{"compound": "WC", "space_group": "P-6m2", "system": "Ag on W's site, rich limits set by the pure elements or spontaneous vacancies, ignoring other compounds", "method": "RPBE on r²SCAN geometries", "remark": "not checked against measurements", "solution energy of Ag under W-rich conditions, relative to bulk Ag [eV]": 5.64, "solution energy of Ag under C-rich conditions, relative to bulk Ag [eV]": 5.23}
{"compound": "non-crystalline silicon oxycarbide containing 9 atom % C but no H (simulation cell Si42C10O64)", "system": "one HF molecule, lowest-energy site in one cell, centered 2.51 Å from the nearest atom of the pristine glass, shortest contact H–O 1.59 Å", "method": "r²SCAN on r²SCAN+rVV10 geometries", "remark": "not checked against measurements; the glass is a bond-switching model; for the intact gas, which may also react with the glass", "E_sol (vs. free gas, < 0 if bound) [eV]": -0.47}
{"compound": "WN", "space_group": "Pm-3m", "system": "Zn_N defect", "method": "RPBE on r²SCAN geometries", "remark": "not checked against measurements", "dissolution energy of Zn with bulk Zn and N2 as reference states [eV]": 2.99}
{"compound": "Fe interstitial in a-SiO2", "system": "charge q = +1, EF − E_VBM = Eg/2, mean of the per-cell minimum-energy sites", "method": "r²SCAN+rVV10 on r²SCAN geometries", "remark": "not checked against measurements; a learned potential made the glass", "heat of solution relative to bulk Fe [eV]": 2.78, "solution energy referenced to the isolated Fe atom [eV]": -2.11}
{"compound": "Cu interstitial in a-Y2Si2O7", "system": "total cell charge 0, mean over cells of the lowest-energy site", "method": "DFT (r2SCAN)", "remark": "not checked against measurements; a learned potential made the glass", "heat of solution relative to bulk Cu [eV]": 2.82, "solution energy referenced to the isolated Cu atom [eV]": -1.07}
{"compound": "an extra Mo atom in amorphous HfSiO4", "system": "charge 0, mean over cells' lowest sites", "method": "HSE06 on r²SCAN geometries", "remark": "not checked against measurements; a learned potential made the glass; charge or spin leaves the guest in some cells", "solution energy referenced to the isolated Mo atom [eV]": -1.54}
{"compound": "low-k organosilicate glass (SiCOH) with a 2:3 CH3:Si ratio (Si27C18O45H54 supercell)", "system": "one H2O molecule, lowest-energy site in one cell, centered 2.63 Å from the nearest atom of the pristine glass, shortest contact H–O 2.05 Å", "method": "r²SCAN+rVV10", "remark": "not checked against measurements; the glass is a bond-switching model", "E_sol (vs. free gas, < 0 if bound) [eV]": -0.54, "change in zero-point energy on dissolution [eV]": 0.08}
{"compound": "an extra Ru atom in porous organosilicate glass (SiCOH) with two methyl groups to three Si", "system": "charge -1, Fermi level at mid-gap, mean over cells' lowest sites", "method": "DD-PBE0 on r²SCAN geometries", "remark": "not checked against measurements; the glass is a bond-switching model", "solution energy referenced to the isolated Ru atom [eV]": 2.30}
{"compound": "NiAl", "space_group": "Pm-3m", "system": "C bound to the Al vacancy, C next to 5 Ni and 1 Al, host Ni displaced off the lattice sites, including the vacancy's formation, C taken from CH4 with release of H2, removed Al referred to the pure element", "method": "PBEsol on rescaled r²SCAN geometries", "remark": "not checked against measurements", "solution energy without ZPE correction [eV]": 5.20, "solution energy including r2SCAN zero-point energy [eV]": 4.66}
{"compound": "glassy Si3N4", "system": "one H2 molecule, lowest-energy site in one cell, centered 2.68 Å from the nearest atom of the pristine glass, shortest contact H–N 2.50 Å", "method": "PBE0-D3(BJ) on r²SCAN+rVV10 geometries", "remark": "not checked against measurements; a learned potential made the glass; for the intact gas, which may also react with the glass", "E_sol (vs. free gas, < 0 if bound) [eV]": -0.06}
{"compound": "W2C", "space_group": "P-31m", "system": "Si_i defect", "method": "optB86b-vdW on r²SCAN geometries", "remark": "not checked against measurements", "heat of solution of Si from bulk silicon [eV]": 3.88}
{"compound": "TiSi2", "space_group": "Fddd", "system": "He bound to the Si vacancy, He coordinated by 1 Ti, vacancy formation energy included, He referenced to He gas and removed Si to elemental Si", "method": "DFT (r2SCAN)", "remark": "not checked against measurements", "solution energy without ZPE correction [eV]": 3.75, "zero-point-corrected energy of solution ΔE_sol [eV]": 3.84}
{"compound": "fluorosilicate glass (SiOF) with 7% F (modelled as Si36F8O68)", "system": "one Ar atom, at one cell's lowest site, centred 3 Å from the nearest atom of the undisturbed glass, closest contact Ar to F 3.08 Å", "method": "rev-vdW-DF2 on r²SCAN+rVV10 geometries", "remark": "not checked against measurements; the glass is a bond-switching model", "E_sol (vs. free gas, < 0 if bound) [eV]": -0.23}
{"compound": "PSG with a 1:8 P:Si atomic ratio (modeled as Si32P4O74)", "system": "one Kr atom, lowest-energy site in one cell, centered 3.08 Å from the nearest atom of the pristine glass, shortest contact Kr–O 3.18 Å", "method": "rev-vdW-DF2 on r²SCAN+rVV10 geometries", "remark": "not checked against measurements; the glass is a bond-switching model", "E_sol (vs. free gas, < 0 if bound) [eV]": -0.21}
{"compound": "Cu", "space_group": "Fm-3m", "system": "B_i defect, minimum-energy position, 6 Cu around B, α-B (rhombohedral) as the B source", "method": "DFT (r2SCAN)", "remark": "this method missed its lab check on heats of solution", "solution energy without ZPE correction [eV]": 1.69}
{"compound": "amorphous carbon-doped silicon oxide (SiCOH) with a methyl/Si molar ratio of unity (represented by Si22C22O33H66)", "system": "one CH4 molecule, lowest-energy interstitial site of one cell, centre 2.07 Å from the nearest pristine host atom, shortest nonbonded contact H···H 2.50 Å", "method": "PBE0-D3(BJ) on r²SCAN+rVV10 geometries", "remark": "not checked against measurements; the glass is a bond-switching model", "E_sol (vs. free gas, < 0 if bound) [eV]": -0.25}
{"compound": "Ga_i in CDO (SiCOH), CH3/Si = 2/3", "system": "charge q = +1, EF − E_VBM = Eg/2, mean of the per-cell minimum-energy sites", "method": "DFT (r2SCAN)", "remark": "not checked against measurements; the glass is a bond-switching model", "heat of solution relative to bulk Ga [eV]": 1.40, "solution energy referenced to the isolated Ga atom [eV]": -1.44}
{"compound": "TiN", "space_group": "Fm-3m", "system": "F bound to the N vacancy, F neighboring 6 Ti and 12 N, vacancy creation included, reference states: F2(g) for added F, elemental nitrogen for removed N", "method": "RPBE on rescaled r²SCAN geometries", "remark": "not checked against measurements", "solution energy without ZPE correction [eV]": -0.56, "solution energy including r2SCAN zero-point energy [eV]": -0.54}
{"compound": "hydrogenated amorphous SiCN with 21 atomic percent hydrogen (simulated as Si46N32C26H28)", "system": "one NO molecule, lowest-energy site in one cell, centered 2.41 Å from the nearest atom of the pristine glass, shortest contact O–H 2.35 Å", "method": "r²SCAN+rVV10", "remark": "not checked against measurements; the glass is a bond-switching model; the search can miss sites where the gas takes an electron or reacts; for the intact gas, which may also react with the glass", "E_sol (vs. free gas, < 0 if bound) [eV]": -0.37, "change in zero-point energy on dissolution [eV]": 0.03}
{"compound": "Al interstitial in a-In2O3", "system": "charge q = +3, EF − E_VBM = Eg/2, mean of the per-cell minimum-energy sites", "method": "HSE06 on r²SCAN geometries", "remark": "not checked against measurements; a learned potential made the glass", "solution energy referenced to the isolated Al atom [eV]": -11.62}
{"compound": "CuAl2", "space_group": "I4/mcm", "system": "Mg_Cu defect, chemical potentials bounded by the elemental phases or spontaneous vacancy formation, competing compounds not considered", "method": "PBEsol on r²SCAN geometries", "remark": "not checked against measurements", "solution energy of Mg under Cu-rich conditions, relative to bulk Mg [eV]": 1.67, "solution energy of Mg under Al-rich conditions, relative to bulk Mg [eV]": 1.14}
{"compound": "Ta2C", "space_group": "P-3m1", "system": "Ni_i defect", "method": "PBEsol on r²SCAN geometries", "remark": "not checked against measurements", "heat of solution of Ni from bulk nickel [eV]": 3.41}
{"compound": "amorphous hydrogenated carbon (a-C:H) containing 36 at.% hydrogen (C96H54 model)", "system": "one H2 molecule, lowest-energy interstitial site of one cell, centre 2.8 Å from the nearest pristine host atom, shortest nonbonded contact H···H 2.56 Å", "method": "rev-vdW-DF2 on r²SCAN+rVV10 geometries", "remark": "not checked against measurements; the glass is a bond-switching model", "E_sol (vs. free gas, < 0 if bound) [eV]": -0.16}
{"compound": "Cu interstitial in a-Al3O3N", "system": "charge q = +1, EF − E_VBM = Eg/2, mean of the per-cell minimum-energy sites", "method": "PBEsol on r²SCAN geometries", "remark": "not checked against measurements; a learned potential made the glass; the glass settled further in some cells", "heat of solution relative to bulk Cu [eV]": 1.13, "solution energy referenced to the isolated Cu atom [eV]": -2.94}
{"compound": "TiTaN2", "space_group": "I41/amd", "system": "Cu_N defect, ordered phase of the alloy", "method": "RPBE on r²SCAN geometries", "remark": "not checked against measurements", "dissolution energy of Cu with bulk Cu and N2 as reference states [eV]": 4.91}
{"compound": "amorphous SiOCN containing 11 atomic percent hydrogen (modeled as Si40O40N18C10H14)", "system": "one He atom, lowest-energy site in one cell, centered 2.69 Å from the nearest atom of the pristine glass, shortest contact He–H 2.69 Å", "method": "r²SCAN+rVV10", "remark": "not checked against measurements; the glass is a bond-switching model", "E_sol (vs. free gas, < 0 if bound) [eV]": -0.04, "change in zero-point energy on dissolution [eV]": 0.01}
{"compound": "Ti2CN", "space_group": "I41/amd", "system": "H trapped at a vacancy of N, H next to 6 Ti, including the vacancy's formation, H taken from H2 gas, removed N referred to the pure element", "method": "r²SCAN+rVV10 on rescaled r²SCAN geometries", "remark": "not checked against measurements", "solution energy without ZPE correction [eV]": 2.59, "solution energy including r2SCAN zero-point energy [eV]": 2.61}
{"compound": "K interstitial in a-Al3O3N", "system": "charge q = +1, EF − E_VBM = Eg/2, mean of the per-cell minimum-energy sites", "method": "DFT (r2SCAN)", "remark": "not checked against measurements; a learned potential made the glass; the glass settled further in some cells", "heat of solution relative to bulk K [eV]": -0.03, "solution energy referenced to the isolated K atom [eV]": -0.88}
{"compound": "glassy Si2N2O", "system": "one H2O molecule, lowest-energy site in one cell, centered 2.05 Å from the nearest atom of the pristine glass, shortest contact O–Si 1.91 Å", "method": "r²SCAN on r²SCAN+rVV10 geometries", "remark": "not checked against measurements; a learned potential made the glass; for the intact gas, which may also react with the glass", "E_sol (vs. free gas, < 0 if bound) [eV]": -0.43}
{"compound": "RuAl", "space_group": "Pm-3m", "system": "Si_Al defect, chemical potentials bounded by the elemental phases or spontaneous vacancy formation, competing compounds not considered", "method": "RPBE on r²SCAN geometries", "remark": "not checked against measurements", "solution energy of Si under Ru-rich conditions, relative to bulk Si [eV]": -1.63, "solution energy of Si under Al-rich conditions, relative to bulk Si [eV]": -0.36}
{"compound": "Nb2N", "space_group": "P-31m", "system": "Ru on N's site, the lowest of the inequivalent sites", "method": "PBEsol on r²SCAN geometries", "remark": "not checked against measurements", "dissolution energy of Ru with bulk Ru and N2 as reference states [eV]": 7.28}
{"compound": "RuSi", "space_group": "Pm-3m", "system": "B bound to the Ru vacancy, B next to 2 Si and 4 Ru, host Si displaced off the lattice sites, including the vacancy's formation, B taken from α-rhombohedral B, removed Ru referred to the pure element", "method": "PBEsol on rescaled r²SCAN geometries", "remark": "not checked against measurements", "solution energy without ZPE correction [eV]": 4.01}